the GaN–InGaN (In content 31.25%) heterointerface, (0001) orientation, at the in-plane lattice constant of In₀.₀₆₂₅Ga₀.₉₃₇₅N was studied in HSE06 + spin-orbit coupling, where its conduction band offset Ec(In₀.₃₁₂₅Ga₀.₆₈₇₅N) − Ec(GaN) equals -0.797 eV and its computed bandgap of GaN equals 3.15 eV.
Within HSE06 + spin-orbit coupling, In0.5Ga0.5As0.5P0.5/In0.4375Al0.5625As0.125P0.875 on GaAs(001) is found to have a conduction band offset Ec(In₀.₄₃₇₅Al₀.₅₆₂₅As₀.₁₂₅P₀.₈₇₅) − Ec(In₀.₅Ga₀.₅As₀.₅P₀.₅) of 0.242 eV, a valence band offset Ev(In₀.₅Ga₀.₅As₀.₅P₀.₅) − Ev(In₀.₄₃₇₅Al₀.₅₆₂₅As₀.₁₂₅P₀.₈₇₅) of 0.549 eV, a computed bandgap of In₀.₅Ga₀.₅As₀.₅P₀.₅ of 1.32 eV and a computed bandgap of In₀.₄₃₇₅Al₀.₅₆₂₅As₀.₁₂₅P₀.₈₇₅ of 2.11 eV.
the InGaAs (In content 37.5%)–In₀.₂₅Al₀.₇₅As₀.₈₇₅Sb₀.₁₂₅ heterointerface, (001) orientation, at the in-plane lattice constant of In₀.₃₇₅Ga₀.₆₂₅As was studied in HSE06 + spin-orbit coupling, where its conduction band offset Ec(In₀.₂₅Al₀.₇₅As₀.₈₇₅Sb₀.₁₂₅) − Ec(In₀.₃₇₅Ga₀.₆₂₅As) equals 0.776 eV, its valence band offset Ev(In₀.₃₇₅Ga₀.₆₂₅As) − Ev(In₀.₂₅Al₀.₇₅As₀.₈₇₅Sb₀.₁₂₅) equals 0.221 eV, its computed bandgap of In₀.₃₇₅Ga₀.₆₂₅As equals 0.743 eV and its computed bandgap of In₀.₂₅Al₀.₇₅As₀.₈₇₅Sb₀.₁₂₅ equals 1.74 eV.
the CaHfO₃–AgNbO₃ heterointerface, (001) orientation, at the in-plane lattice constant of SrTiO₃ was studied in a dielectric-dependent hybrid + spin-orbit coupling (remark: this method failed a lab check: barrier for electrons), where its conduction band offset Ec(AgNbO₃) − Ec(CaHfO₃) equals -3.30 eV.
Within a dielectric-dependent hybrid + spin-orbit coupling, β-In0.5Ga1.5O3/β-In0.25Ga1.75O3 on β-In0.25Ga1.75O3(−201) is found to have a conduction band offset Ec(β-In₀.₂₅Ga₁.₇₅O₃) − Ec(β-In₀.₅Ga₁.₅O₃) of 0.0684 eV, a computed bandgap of β-In₀.₅Ga₁.₅O₃ of 4.54 eV and a computed bandgap of β-In₀.₂₅Ga₁.₇₅O₃ of 4.76 eV.
the MgSTe (Te content 93.75%)–MgTe heterointerface, (001) orientation, at the in-plane lattice constant of CdTe was studied in HSE06 + spin-orbit coupling, where its conduction band offset Ec(MgTe) − Ec(MgS₀.₀₆₂₅Te₀.₉₃₇₅) equals 0.103 eV, its valence band offset Ev(MgS₀.₀₆₂₅Te₀.₉₃₇₅) − Ev(MgTe) equals 0.0178 eV, its computed bandgap of MgS₀.₀₆₂₅Te₀.₉₃₇₅ equals 2.81 eV and its computed bandgap of MgTe equals 2.93 eV.
the SiGe (Ge content 87.5%)–SiGe (Ge content 12.5%) heterointerface, (001) orientation, at the in-plane lattice constant of Si₀.₃₇₅Ge₀.₆₂₅ was studied in HSE06 + spin-orbit coupling, where its conduction band offset Ec(Si₀.₈₇₅Ge₀.₁₂₅) − Ec(Si₀.₁₂₅Ge₀.₈₇₅) equals -0.617 eV, its valence band offset Ev(Si₀.₁₂₅Ge₀.₈₇₅) − Ev(Si₀.₈₇₅Ge₀.₁₂₅) equals 0.533 eV, its computed bandgap of Si₀.₁₂₅Ge₀.₈₇₅ equals 0.834 eV and its computed bandgap of Si₀.₈₇₅Ge₀.₁₂₅ equals 0.750 eV.
the InAsSb (Sb content 6.25%)–AlAsSb (Sb content 50%) heterointerface, (001) orientation, at the in-plane lattice constant of InAs was studied in HSE06 + spin-orbit coupling, where its conduction band offset Ec(AlAs₀.₅Sb₀.₅) − Ec(InAs₀.₉₃₇₅Sb₀.₀₆₂₅) equals 1.07 eV, its valence band offset Ev(InAs₀.₉₃₇₅Sb₀.₀₆₂₅) − Ev(AlAs₀.₅Sb₀.₅) equals 0.0754 eV, its computed bandgap of InAs₀.₉₃₇₅Sb₀.₀₆₂₅ equals 0.212 eV and its computed bandgap of AlAs₀.₅Sb₀.₅ equals 1.35 eV.
Within a dielectric-dependent hybrid + spin-orbit coupling, β-Ga2O3/β-Al0.75In0.25GaO3 on β-Al0.25Ga1.75O3(−201) is found to have a conduction band offset Ec(β-Al₀.₇₅In₀.₂₅GaO₃) − Ec(β-Ga₂O₃) of 0.518 eV, a computed bandgap of β-Ga₂O₃ of 5.12 eV and a computed bandgap of β-Al₀.₇₅In₀.₂₅GaO₃ of 5.57 eV.
Within HSE06 + spin-orbit coupling, the HgZnTe (Hg content 68.75%)–MgSe heterointerface, (001) orientation, at the in-plane lattice constant of Zn₀.₈₇₅Cd₀.₁₂₅Te is found to have a conduction band offset Ec(MgSe) − Ec(Hg₀.₆₈₇₅Zn₀.₃₁₂₅Te) of 1.18 eV, a valence band offset Ev(Hg₀.₆₈₇₅Zn₀.₃₁₂₅Te) − Ev(MgSe) of 1.90 eV, a computed bandgap of Hg₀.₆₈₇₅Zn₀.₃₁₂₅Te of 0.242 eV and a computed bandgap of MgSe of 3.33 eV.
the AlAsSb (Sb content 6.25%)–GaAsSb (Sb content 93.75%) heterointerface, (001) orientation, at the in-plane lattice constant of InP was studied in HSE06 + spin-orbit coupling, where its conduction band offset Ec(GaAs₀.₀₆₂₅Sb₀.₉₃₇₅) − Ec(AlAs₀.₉₃₇₅Sb₀.₀₆₂₅) equals 0.281 eV, its valence band offset Ev(AlAs₀.₉₃₇₅Sb₀.₀₆₂₅) − Ev(GaAs₀.₀₆₂₅Sb₀.₉₃₇₅) equals -1.15 eV, its computed bandgap of AlAs₀.₉₃₇₅Sb₀.₀₆₂₅ equals 1.56 eV and its computed bandgap of GaAs₀.₀₆₂₅Sb₀.₉₃₇₅ equals 0.688 eV.
Within HSE06 + spin-orbit coupling, the Ge–ZnCdS (Zn content 43.75%) heterointerface, (110) orientation, at the in-plane lattice constant of GaAs (remark: this method failed a lab check: barrier for electrons) is found to have a conduction band offset Ec(Zn₀.₄₃₇₅Cd₀.₅₆₂₅S) − Ec(Ge) of -0.256 eV.
Within HSE06 + spin-orbit coupling, the AlGaAs (Al content 25%)–AlGaAs (Al content 37.5%) heterointerface, (001) orientation, at the in-plane lattice constant of GaAs is found to have a conduction band offset Ec(Al₀.₃₇₅Ga₀.₆₂₅As) − Ec(Al₀.₂₅Ga₀.₇₅As) of 0.118 eV, a valence band offset Ev(Al₀.₂₅Ga₀.₇₅As) − Ev(Al₀.₃₇₅Ga₀.₆₂₅As) of 0.0713 eV, a computed bandgap of Al₀.₂₅Ga₀.₇₅As of 1.62 eV and a computed bandgap of Al₀.₃₇₅Ga₀.₆₂₅As of 1.81 eV.
the InGaAs (In content 68.75%)–InAlAs (In content 56.25%) heterointerface, (001) orientation, at the in-plane lattice constant of In₀.₆₂₅Al₀.₃₇₅As was studied in HSE06 + spin-orbit coupling, where its conduction band offset Ec(In₀.₅₆₂₅Al₀.₄₃₇₅As) − Ec(In₀.₆₈₇₅Ga₀.₃₁₂₅As) equals 0.545 eV, its valence band offset Ev(In₀.₆₈₇₅Ga₀.₃₁₂₅As) − Ev(In₀.₅₆₂₅Al₀.₄₃₇₅As) equals 0.233 eV, its computed bandgap of In₀.₆₈₇₅Ga₀.₃₁₂₅As equals 0.464 eV and its computed bandgap of In₀.₅₆₂₅Al₀.₄₃₇₅As equals 1.24 eV.
Within HSE06 + spin-orbit coupling, In0.875Ga0.125As/In0.75Al0.25P on In0.625Al0.375As(001) is found to have a conduction band offset Ec(In₀.₇₅Al₀.₂₅P) − Ec(In₀.₈₇₅Ga₀.₁₂₅As) of 0.786 eV, a valence band offset Ev(In₀.₈₇₅Ga₀.₁₂₅As) − Ev(In₀.₇₅Al₀.₂₅P) of 0.519 eV, a computed bandgap of In₀.₈₇₅Ga₀.₁₂₅As of 0.362 eV and a computed bandgap of In₀.₇₅Al₀.₂₅P of 1.67 eV.
Within HSE06 + spin-orbit coupling, the Ge–Al₀.₄₃₇₅Ga₀.₅₆₂₅As₀.₅P₀.₅ heterointerface, (110) orientation, at the in-plane lattice constant of GaAs (remark: this method failed a lab check: barrier for electrons) is found to have a conduction band offset Ec(Al₀.₄₃₇₅Ga₀.₅₆₂₅As₀.₅P₀.₅) − Ec(Ge) of 0.238 eV.
Within a dielectric-dependent hybrid + spin-orbit coupling, the SrSnO₃–BiInO₃ heterointerface, (001) orientation, at the in-plane lattice constant of LaInO₃ (remark: this method failed a lab check: barrier for electrons) is found to have a conduction band offset Ec(BiInO₃) − Ec(SrSnO₃) of 0.692 eV.
the BiGaO₃–NaSbO₃ heterointerface, (001) orientation, at the in-plane lattice constant of SrTiO₃ was studied in a dielectric-dependent hybrid + spin-orbit coupling (remark: this method failed a lab check: barrier for electrons), where its conduction band offset Ec(NaSbO₃) − Ec(BiGaO₃) equals -1.57 eV.
Within HSE06 + spin-orbit coupling, Si0.8125Ge0.1875/Si0.90625Sn0.09375 on Si(001) is found to have a conduction band offset Ec(Si₀.₉₀₆₂₅Sn₀.₀₉₃₇₅) − Ec(Si₀.₈₁₂₅Ge₀.₁₈₇₅) of -0.0855 eV, a valence band offset Ev(Si₀.₈₁₂₅Ge₀.₁₈₇₅) − Ev(Si₀.₉₀₆₂₅Sn₀.₀₉₃₇₅) of -0.202 eV, a computed bandgap of Si₀.₈₁₂₅Ge₀.₁₈₇₅ of 0.980 eV and a computed bandgap of Si₀.₉₀₆₂₅Sn₀.₀₉₃₇₅ of 0.693 eV.
the PbTiO₃–CaHf₀.₂₅Sn₀.₇₅O₃ heterointerface, (001) orientation, at the in-plane lattice constant of LSAT was studied in a dielectric-dependent hybrid + spin-orbit coupling (remark: this method failed a lab check: barrier for electrons), where its conduction band offset Ec(CaHf₀.₂₅Sn₀.₇₅O₃) − Ec(PbTiO₃) equals 1.76 eV.
Within a dielectric-dependent hybrid + spin-orbit coupling, the β-(Al₀.₁₂₅Ga₀.₈₇₅)₂O₃–β-Al₁.₂₅In₀.₂₅Ga₀.₅O₃ heterointerface, (010) orientation, at the in-plane lattice constant of β-Ga₂O₃ is found to have a conduction band offset Ec(β-Al1.25In0.25Ga0.5O3) − Ec(β-(Al0.125Ga0.875)2O3) of 0.502 eV, a computed bandgap of β-(Al0.125Ga0.875)2O3 of 5.24 eV and a computed bandgap of β-Al₁.₂₅In₀.₂₅Ga₀.₅O₃ of 5.92 eV.
the HgZnTe (Hg content 68.75%)–Hg₀.₃₇₅Cd₀.₆₂₅S₀.₂₅Te₀.₇₅ heterointerface, (110) orientation, at the in-plane lattice constant of CdTe was studied in HSE06 + spin-orbit coupling, where its conduction band offset Ec(Hg₀.₃₇₅Cd₀.₆₂₅S₀.₂₅Te₀.₇₅) − Ec(Hg₀.₆₈₇₅Zn₀.₃₁₂₅Te) equals 0.0175 eV, its valence band offset Ev(Hg₀.₆₈₇₅Zn₀.₃₁₂₅Te) − Ev(Hg₀.₃₇₅Cd₀.₆₂₅S₀.₂₅Te₀.₇₅) equals 0.237 eV, its computed bandgap of Hg₀.₆₈₇₅Zn₀.₃₁₂₅Te equals 0.124 eV and its computed bandgap of Hg₀.₃₇₅Cd₀.₆₂₅S₀.₂₅Te₀.₇₅ equals 0.378 eV.
the InGaAs (In content 87.5%)–Al₀.₆₈₇₅Ga₀.₃₁₂₅As₀.₆₂₅Sb₀.₃₇₅ heterointerface, (001) orientation, at the in-plane lattice constant of In₀.₃₇₅Al₀.₆₂₅As was studied in HSE06 + spin-orbit coupling, where its conduction band offset Ec(Al₀.₆₈₇₅Ga₀.₃₁₂₅As₀.₆₂₅Sb₀.₃₇₅) − Ec(In₀.₈₇₅Ga₀.₁₂₅As) equals 1.12 eV, its valence band offset Ev(In₀.₈₇₅Ga₀.₁₂₅As) − Ev(Al₀.₆₈₇₅Ga₀.₃₁₂₅As₀.₆₂₅Sb₀.₃₇₅) equals 0.0794 eV, its computed bandgap of In₀.₈₇₅Ga₀.₁₂₅As equals 0.376 eV and its computed bandgap of Al₀.₆₈₇₅Ga₀.₃₁₂₅As₀.₆₂₅Sb₀.₃₇₅ equals 1.58 eV.
In0.75Ga0.25As/In0.25Al0.75As0.625Sb0.375 on InP(001) was studied in HSE06 + spin-orbit coupling, where its conduction band offset Ec(In₀.₂₅Al₀.₇₅As₀.₆₂₅Sb₀.₃₇₅) − Ec(In₀.₇₅Ga₀.₂₅As) equals 1.10 eV, its valence band offset Ev(In₀.₇₅Ga₀.₂₅As) − Ev(In₀.₂₅Al₀.₇₅As₀.₆₂₅Sb₀.₃₇₅) equals -0.0490 eV, its computed bandgap of In₀.₇₅Ga₀.₂₅As equals 0.448 eV and its computed bandgap of In₀.₂₅Al₀.₇₅As₀.₆₂₅Sb₀.₃₇₅ equals 1.50 eV.
the GaSb–AlAsSb (Sb content 43.75%) heterointerface, (001) orientation, at the in-plane lattice constant of AlAs₀.₅₅Sb₀.₄₅ was studied in HSE06 + spin-orbit coupling, where its conduction band offset Ec(AlAs₀.₅₆₂₅Sb₀.₄₃₇₅) − Ec(GaSb) equals -0.0882 eV, its valence band offset Ev(GaSb) − Ev(AlAs₀.₅₆₂₅Sb₀.₄₃₇₅) equals 0.985 eV, its computed bandgap of GaSb equals 0.650 eV and its computed bandgap of AlAs₀.₅₆₂₅Sb₀.₄₃₇₅ equals 1.55 eV.
the AlGaN (Al content 6.25%)–AlGaN (Al content 62.5%) heterointerface, (0001) orientation, at the in-plane lattice constant of AlN was studied in HSE06 + spin-orbit coupling, where its conduction band offset Ec(Al₀.₆₂₅Ga₀.₃₇₅N) − Ec(Al₀.₀₆₂₅Ga₀.₉₃₇₅N) equals 0.699 eV, its computed bandgap of Al₀.₀₆₂₅Ga₀.₉₃₇₅N equals 3.45 eV and its computed bandgap of Al₀.₆₂₅Ga₀.₃₇₅N equals 4.69 eV.
the Ge–GeSn (Sn content 12.5%) heterointerface, (001) orientation, at the in-plane lattice constant of Si₀.₂₅Ge₀.₇₅ was studied in HSE06 + spin-orbit coupling, where its conduction band offset Ec(Ge₀.₈₇₅Sn₀.₁₂₅) − Ec(Ge) equals -0.106 eV, its valence band offset Ev(Ge) − Ev(Ge₀.₈₇₅Sn₀.₁₂₅) equals -0.259 eV and its computed bandgap of Ge equals 0.704 eV.
Within HSE06 + spin-orbit coupling, In0.375Ga0.625N/In0.375Al0.625N on In0.375Ga0.625N(0001) is found to have a conduction band offset Ec(In₀.₃₇₅Al₀.₆₂₅N) − Ec(In₀.₃₇₅Ga₀.₆₂₅N) of 0.579 eV, a computed bandgap of In₀.₃₇₅Ga₀.₆₂₅N of 1.87 eV and a computed bandgap of In₀.₃₇₅Al₀.₆₂₅N of 2.79 eV.
KNbO3/SrSnO3 on PbSnO3(001) was studied in a dielectric-dependent hybrid + spin-orbit coupling (remark: this method failed a lab check: barrier for electrons), where its conduction band offset Ec(SrSnO₃) − Ec(KNbO₃) equals 0.643 eV.
Within HSE06 + spin-orbit coupling, the SiGe (Ge content 53.125%)–SiGe (Ge content 18.75%) heterointerface, (001) orientation, at the in-plane lattice constant of Si₀.₇₅Ge₀.₂₅ is found to have a conduction band offset Ec(Si₀.₈₁₂₅Ge₀.₁₈₇₅) − Ec(Si₀.₄₆₈₇₅Ge₀.₅₃₁₂₅) of -0.201 eV, a valence band offset Ev(Si₀.₄₆₈₇₅Ge₀.₅₃₁₂₅) − Ev(Si₀.₈₁₂₅Ge₀.₁₈₇₅) of 0.329 eV, a computed bandgap of Si₀.₄₆₈₇₅Ge₀.₅₃₁₂₅ of 0.879 eV and a computed bandgap of Si₀.₈₁₂₅Ge₀.₁₈₇₅ of 1.01 eV.
the InGaAs (In content 31.25%)–InAlAs (In content 50%) heterointerface, (001) orientation, at the in-plane lattice constant of In₀.₂₅Al₀.₇₅As was studied in HSE06 + spin-orbit coupling, where its conduction band offset Ec(In₀.₅Al₀.₅As) − Ec(In₀.₃₁₂₅Ga₀.₆₈₇₅As) equals 0.455 eV, its valence band offset Ev(In₀.₃₁₂₅Ga₀.₆₈₇₅As) − Ev(In₀.₅Al₀.₅As) equals 0.232 eV, its computed bandgap of In₀.₃₁₂₅Ga₀.₆₈₇₅As equals 0.801 eV and its computed bandgap of In₀.₅Al₀.₅As equals 1.49 eV.
the KTaO₃–LaScO₃ heterointerface, (001) orientation, at the in-plane lattice constant of LaScO₃ was studied in a dielectric-dependent hybrid + spin-orbit coupling (remark: this method failed a lab check: barrier for electrons), where its conduction band offset Ec(LaScO₃) − Ec(KTaO₃) equals 2.46 eV.